{"compound": "the reaction MoO2Br2* + AlH3* → AlH3Br* + MoO2Br* on Mo(110)", "method": "optB88-vdW//rev-vdW-DF2", "remark": "this method puts whole depositions too far uphill; a bond is so stretched that an adsorbate may be little more than its pieces", "reaction energy with each species adsorbed separately [eV]": 0.12}
{"compound": "CHCHCHCHC* + O* -> CCHCHCHC* + OH* on Ru (0001)", "method": "harmonic transition-state theory on optB88-vdW//rev-vdW-DF2", "remark": "the same calculation in rev-vdW-DF2 missed its lab check on barriers", "log10 of the forward rate coefficient in s⁻¹ per surface site at 200 °C, for unit coverages of the reactants": -0.9, "log10 of the forward rate coefficient in s⁻¹ per surface site at 300 °C, for unit coverages of the reactants": 1.7, "log10 of the forward rate coefficient in s⁻¹ per surface site at 400 °C, for unit coverages of the reactants": 3.4, "base-10 logarithm of the per-site reverse rate constant in s⁻¹ at 300 °C and unit coverages": 3.8}
{"compound": "β-Si3N4(0001) with 6.0 OH and 6.0 NH per nm²", "system": "reaction O-H* + RuCpEt(CO)2 → O-Ru(C5H5)(CO)2* + C2H6 (RuCpEt(CO)2 = dicarbonyl(cyclopentadienyl)(ethyl)ruthenium), 1.50 nm² cell, gas at 10 Pa", "method": "transition-state theory on optB88-vdW//r2SCAN+rVV10", "remark": "r2SCAN+rVV10 missed its lab check on sticking probabilities; the slab has a lower form", "log10 of net reaction events per site per second at 150 °C, disregarding competing reactions": -6.5, "log10 of net reaction events per site per second at 250 °C, disregarding competing reactions": -5.5, "log10 of net reaction events per site per second at 350 °C, disregarding competing reactions": -4.8, "log10 of net reaction events per site per second at 450 °C, disregarding competing reactions": -4.2}
{"compound": "one K atom on free-standing monolayer 1T-TiS2 with one S vacancy in the upper face", "system": "where it lands from below", "method": "r2SCAN+rVV10", "remark": "this method missed its lab check", "vertical displacement from the sheet midplane, upward positive [Å]": -3.68}
{"compound": "dissociative ionization of gas-phase BeF2 by electron impact to give BeF⁺ + F + 2e⁻", "method": "ωB97M-V//ωB97X-D3(BJ)", "remark": "not checked against measurements", "thermochemical threshold E_th(0 K) [eV]": 16.12}
{"compound": "the reaction cyclo[CH2CH2CH2CH2CH2]* → cyclo[CH2CH2CH2CH2CH]* + H* on Rh(111)", "method": "RPBE//rev-vdW-DF2", "remark": "not checked against measurements", "reaction energy with each species adsorbed separately [eV]": 0.35}
{"compound": "elementary step cyclo[CH2CH2CHCHCH]* → CpH* + H* over Ni(111)", "method": "harmonic transition-state theory on rev-vdW-DF2", "remark": "this method missed its lab check on barriers", "log10 of the rate constant of the forward reaction in s⁻¹ at 200 °C": 10.3, "log10 of the rate constant of the forward reaction in s⁻¹ at 300 °C": 10.7, "log10 of the rate constant of the forward reaction in s⁻¹ at 400 °C": 11.0, "base-10 logarithm of the per-site reverse rate constant in s⁻¹ at 300 °C and unit coverages": 7.4}
{"compound": "gas-phase reaction Al(C2H5)2(EtCp) → Al(C2H5)(EtCp) + C2H5", "method": "PBE0-D3(BJ)", "remark": "not checked against measurements", "heat of reaction, ΔH, at 298 K [kJ/mol]": 285.8, "Δ_rS(298 K, 1 bar) [J/(mol K)]": 200}
{"compound": "adsorbate-free anatase TiO2(101)", "system": "ordered monolayer of the thiol C2H6S (R-SH → RS* + H*, R = ethyl, H* on a surface anion)", "method": "BEEF-vdW on rev-vdW-DF2 geometries", "remark": "not checked against measurements; a small difference, which magnifies errors; at one density or more, protons moved, so the layer isn't quite the equation's product", "differential reaction energy per molecule from 2.58 to 3.45 molecules/nm² (negative = favorable) [eV]": -0.5, "differential reaction energy per molecule from 3.45 to 5.17 molecules/nm² (negative = favorable) [eV]": -0.2}
{"compound": "the reaction Si2H6* + Cl* → SiH3SiH2* + HCl* on Si-terminated ZrSi2(021) (axes c < a < b)", "method": "r2SCAN+rVV10//rev-vdW-DF2", "remark": "not checked against measurements; a pose with a barely broken bond is lower", "reaction energy with each species adsorbed separately [eV]": 0.64}
{"compound": "amorphous HfO2 with 6.7 OH per nm²", "system": "reaction O-H* + Hf(MeCp)2Me2 → O-Hf(MeCp)Me2* + MeCpH (Hf(MeCp)2Me2 = dimethylbis(methylcyclopentadienyl)hafnium) at a full inhibitor layer of butanethiol (bound by BuSH + OH* → C4H9S* + H2O; 3.3 per nm²), 1.19 nm² cell", "method": "r2SCAN+rVV10", "remark": "not checked against measurements; a higher saddle may lie on the way; a surface atom is drawn up, over an unknown barrier; an unconfirmed saddle; one patch of a glass that a learned potential made", "saddle-point energy relative to the isolated reactants [eV]": 2.24, "E_TS − E_IS, with the adsorbed state as initial state (IS) [eV]": 3.05, "change in transition-state energy on inhibition, inhibited minus uninhibited, most favourable site on each surface [eV]": 2.29}
{"compound": "Hf(OMe)4 adsorbed on bare Co(0001)", "system": "coverage 0.68 per nm², intact", "method": "r2SCAN+rVV10", "shortest Hf(adsorbate)-Co(surface) bond length [Å]": 2.56, "shortest O(adsorbate)-Co(surface) bond length [Å]": 2.10, "largest adsorption-induced change in Hf-O bond length [Å]": 0.237, "largest adsorption-induced change in C-O bond length [Å]": 0.046}
{"compound": "Al", "space_group": "Fm-3m", "system": "O at a vacancy trap site, equilibrated vacancies, P_H2O = P_H2 = 1 bar, provided no compound phase forms", "method": "r²SCAN", "remark": "not checked against measurements; beyond the dilute limit, so only a formal value", "base-10 logarithm of the solid solubility of oxygen at 100 °C in atoms per matrix atom": 6.8, "base-10 logarithm of the solid solubility of oxygen at 400 °C in atoms per matrix atom": 3.2, "base-10 logarithm of the solid solubility of oxygen at 800 °C in atoms per matrix atom": 1.7}
{"compound": "gas-phase reaction GaMe(OMe)2 → GaMe(OMe) + OMe", "method": "r2SCAN-D4//PBE0-D3(BJ)", "remark": "not checked against measurements", "DH_298 (bond dissociation enthalpy) [kJ/mol]": 349.7}
{"compound": "3C-SiC", "space_group": "F-43m", "system": "substitutional Ti on the C site (TiC)", "method": "r²SCAN", "remark": "the spin is unsure; a lower state may be missing", "number of unpaired spins in charge state +1": 1, "number of unpaired spins in charge state 0": 0.0, "m_loc(Ti), q = +1, PAW-sphere projection [Bohr magnetons]": 0.34}
{"compound": "an SnS-type monolayer of SnS", "system": "at +2% biaxial strain, relaxed from a polar start", "method": "LDA", "remark": "not checked against measurements", "length of the armchair lattice vector [Å]": 4.108, "lattice constant along the zigzag (ZZ) axis [Å]": 4.081, "vertical distance between the topmost and bottommost atoms [Å]": 2.78, "off-center displacement of the metal ions along the armchair axis [Å]": 0.216, "in-plane P_2D [pC/m]": 193, "Z_eff per metal atom over its polar displacement [e]": 4.7}